First-principles data

BaSr$_{2}$MgSi$_{2}$O$_{8}$ in P-3m1 was studied in DFT-r2SCAN, where its incompressibility equals 110 GPa.
C40 VGe2 in P6422 was studied in DFT-r2SCAN, where its incompressibility equals 145 GPa.
ZnFe2V3O11 in P-1 was studied in r2SCAN+U, where its incompressibility equals 101 GPa.
Within r2SCAN+rVV10, Zr$_{3}$Hg in Pm-3n is found to have an incompressibility of 114 GPa.